Calculated properties

* CuGaSiTe4 [I-4]: HSE06 calculated band gap 1.56 eV
* rhombohedral perovskite LaAlO3: evGW0 calculated band gap 6.44 eV [expt.: band gap = 5.6 eV (perovskite)]
* Ga2HfO5 [Cmcm]: HSE06 calculated band gap 5.17 eV
* LaLuYO3(OH)Se [R-3m]: optB86b-vdW calculated band gap 2.05 eV
* Li7VAs4 [C2/c]: r²SCAN+rVV10 calculated band gap 1.15 eV
* Zn3W2TeO12 [P2/c]: HSE06 calculated band gap 4.55 eV
* CaMn2Ga2C [P4/mmm]: r²SCAN calculated band gap 0.00 eV
* Na7Y2(P3O10)(P2O7)2 [P2/c]: HSE06 calculated band gap 6.75 eV
* NaZn2AlO4 [Pmn2_1]: HSE06 calculated band gap 4.06 eV
* GaGeSe [R-3m]: DD-RSH-CAM with spin-orbit coupling calculated band gap 1.25 eV
* double perovskite Ba2YSbO6: HSE06 calculated band gap 5.73 eV
* CdIn4As4S [R3m]: G0W0 with spin-orbit coupling calculated band gap 0.28 eV